## monoclinic Al₂LuScS₆ (P2₁/c)
DFT-r2SCAN results
direction-averaged hole mass m_h (harmonic mean): 0.694 m₀

## WSeTe, sheet
DFT-PBEsol results
remark: doubtful: it includes the strain energy of another functional's geometry
formation enthalpy: -0.26 eV/atom

## Y3GaN4 (R-3m)
DFT-PBEsol results
formation enthalpy: -1.39 eV/atom

## cubic SiSn (Pm-3m)
DFT-PBEsol results
volume per atom: 20.4 Å³/atom